First-principles data

Formula; Space group; System; Functional; Formation energy E_f [eV]
TiNi3Si4; #6; neutral antisite Ni on the Ti sublattice (Ni_Ti), relative to the pure elements, supercell of 32 atoms; PET-OMat-S (machine-learned potential); -0.30